According to r2SCAN-D4/SMD//B3LYP-D4, the aqueous oxidation of the Ge-Si bond of GeH3-SiH3 (a cluster model of SiGe) by HO2⁻ (3 further explicit waters, etchant at 1 mol/L, multistep oxidation) (remark: this method missed its lab check; the change with temperature is unreliable; ωB97M-V's barriers for Ge and SiGe are far above those from measured etch rates) has a log10(k_Eyring/s⁻¹) per bond at 80 °C with 1 mol/L etchant of 7.0. According to LC-ωPBE-D3(BJ)/SMD//B3LYP-D4, Si–Ge bond oxidation by peracetic acid in water (SiH(GeH₃)(OH)–GeH₃ cluster model of SiGe) (stepwise oxidative pathway, 1 M etchant, 3 added explicit waters) (remark: this method missed its lab check; the change with temperature is unreliable; ωB97M-V's barriers for Ge and SiGe are far above those from measured etch rates) has a log10(k_Eyring/s⁻¹) per bond at 80 °C with 1 mol/L etchant of -3.0. At the LC-ωPBE-D3(BJ)/SMD//B3LYP-D4 level, the H₃PO₄-induced splitting of the Si–N bond in a water-solvated silicon nitride cluster (SiF₃-NHSiH₃) (microsolvated by 3 extra waters, 1 mol/L etchant, associative route) (remark: this method missed its lab check; the change with temperature is unreliable; ωB97M-V's Si-N barriers are far below those from measured etch rates) shows a log10(k_Eyring/s⁻¹) per bond at 80 °C with 1 mol/L etchant of 6.1 and a log10(k_Eyring/s⁻¹) per bond at 160 °C with 1 mol/L etchant of 5.7. According to r2SCAN-D4/SMD//B3LYP-D4, the splitting of GeH₂(SiH₃)-SiH₃ (model cluster for SiGe) at its Ge–Si bond by aqueous HF with two etchant molecules taking part (extra explicit H2O: 3, etchant: 1 mol/L, preassociated, pathway: direct, no adduct) (remark: this method missed its lab check; the change with temperature is unreliable; ωB97M-V's barriers for Ge and SiGe are far above those from measured etch rates) has a common logarithm of the transition-state theory (TST) rate per bond per second with 1 molar pre-associated etchant at 80 °C of -13.9. At the r2SCAN-D4/SMD//B3LYP-D4 level, the aqueous cleavage of the Si-H bond of Si(OH)-H on an edge of a ten-atom cage cut from silicon and capped with H, as on a (100) face (a cluster model of silicon) by OH⁻ (3 further explicit waters, etchant at 1 mol/L, associative path) (remark: this method missed its lab check; the change with temperature is unreliable) shows a log10(k_Eyring/s⁻¹) per bond at 80 °C with 1 mol/L etchant of 2.3. At the ωB97M-V/C-PCM//B3LYP-D4 level, the aqueous cleavage of the Si-N bond of Si(OSiH3)2(NH2)-NHSiH3 (a cluster model of silicon oxynitride) by H3PO4 (3 further explicit waters, etchant at 1 mol/L, associative path) (remark: this method missed its lab check; the change with temperature is unreliable; probably overstates the barrier, as another protonated group would leave first; ωB97M-V's Si-N barriers are far below those from measured etch rates) shows a log10(k_Eyring/s⁻¹) per bond at 80 °C with 1 mol/L etchant of 6.8 and a log10(k_Eyring/s⁻¹) per bond at 160 °C with 1 mol/L etchant of 5.7. According to LC-ωPBE-D3(BJ)/SMD//B3LYP-D4, Ge–Ge bond oxidation by H₂O₂ in water (Ge(GeH₃)(SiH₃)(OH)-GeH₃ cluster model of SiGe) (stepwise oxidative pathway, 1 M etchant, 3 added explicit waters) (remark: this method missed its lab check; the change with temperature is unreliable; ωB97M-V's barriers for Ge and SiGe are far above those from measured etch rates) has a log10(k_Eyring/s⁻¹) per bond at 80 °C with 1 mol/L etchant of -14.3. At the LC-ωPBE-D3(BJ)/SMD//B3LYP-D4 level, aqueous-phase rupture of the Ti–N linkage in Ti(OH)₃-NH₂, a molecular model of surface-oxidised titanium nitride, by H₂O₂ whose O–O bond stays unbroken (plus 3 explicit H2O, etchant conc. 1 M, route beginning with attachment of the incoming group to the metal) (remark: this method missed its lab check; the change with temperature is unreliable; the metal has fewer neighbors than in many solids, so may react far more easily than its film; the metal may hold too few waters; ωB97M-V's barriers on metals are below measured ones) shows a log10(k_Eyring/s⁻¹) per bond at 80 °C with 1 mol/L etchant of 5.1. At the PBE0-D3(BJ)/SMD//B3LYP-D4 level, OH⁻-mediated In–O bond scission in the In₂O₃ model cluster InF₂(H₂O)-OIn(OH)₂(H₂O) in water (hydrolysis reaction, 3 additional explicit waters, etchant concentration 1 mol/L) (remark: this method missed its lab check; the change with temperature is unreliable; the metal has fewer neighbors than in many solids, so may react far more easily than its film; the metal may hold too few waters; ωB97M-V's barriers on metals are below measured ones; forms with a further bridge, which can be much lower, were left out) shows a log10(k_Eyring/s⁻¹) per bond at 80 °C with 1 mol/L etchant of 7.4. According to r2SCAN-D4/SMD//B3LYP-D4, HF₂⁻-mediated In–O bond scission in the In₂O₃ model cluster In(OH)₂(H₂O)-OIn(OH)₂(H₂O) in water (plus 3 explicit H2O, etchant conc. 1 M, route beginning with attachment of the incoming group to the metal) (remark: this method missed its lab check; the change with temperature is unreliable; the metal has fewer neighbors than in many solids, so may react far more easily than its film; the metal may hold too few waters; ωB97M-V's barriers on metals are below measured ones; forms with a further bridge, which can be much lower, were left out) has a log10(k_Eyring/s⁻¹) per bond at 80 °C with 1 mol/L etchant of 7.7. According to PBE0-D3(BJ)/SMD//B3LYP-D4, Si–Si bond rupture in aqueous medium with HCl as the etching species (silicon represented by the cluster Si(SiH₃)F₂–SiH₃) (1 M pre-complexed etchant, +3 explicit H2O, associative route) (remark: this method missed its lab check; the change with temperature is unreliable) has a common logarithm of the transition-state theory (TST) rate per bond per second with 1 molar pre-associated etchant at 80 °C of -6.1. At the ωB97M-V/C-PCM//B3LYP-D4 level, aqueous-phase scission of the indium–arsenic bond in In(OH)₂(H₂O)-AsH₂ (a molecular model for InAs) by HCl (via initial addition of the incoming ligand to the metal, 1 M etchant as a preformed complex, 3 added explicit waters) (remark: this method missed its lab check; the change with temperature is unreliable; the metal has fewer neighbors than in many solids, so may react far more easily than its film; the metal may hold too few waters; ωB97M-V's barriers on metals are below measured ones) shows a common logarithm of the transition-state theory (TST) rate per bond per second with 1 molar pre-associated etchant at 80 °C of -4.9.